Simulation summary

PdAu (11-20) surface in R-3m, rhombohedral, 8.5-Å-thick slab / PET-OMat-S (machine-learned potential) / surface energy per unit area: 1.26 J/m^2
CuPt-ordered Ga<sub>2</sub>PAs (11-20) surface in R3m, rhombohedral, 3.9-Å-thick slab / GGA-PBEsol / surface energy per unit area: 0.61 J/m^2
TiPdSi<sub>2</sub> (010) surface in P2<sub>1</sub>/m, monoclinic, 7.1-Å-thick slab / GGA-PBEsol (remark: doubtful: it includes the strain energy of another functional's geometry) / surface energy per unit area: 1.60 J/m^2
lithium gallium oxide (LiGaO<sub>2</sub>) in Pna2<sub>1</sub>, orthorhombic, (100) surface plane, 5.4-Å-thick slab / MACE-MPA-0 (machine-learned potential) / surface energy per unit area: 0.97 J/m^2